DFT results

crystal & symmetry & functional & bulk elastic modulus [GPa] \\
\hline
BaNi$_{2}$Si$_{2}$ (barium nickel silicide) & Cmcm & DFT-r2SCAN & 70 \\
Th$_{2}$BiP (thorium bismuth phosphide) & R$\bar{3}$m & DFT-r2SCAN & 92 \\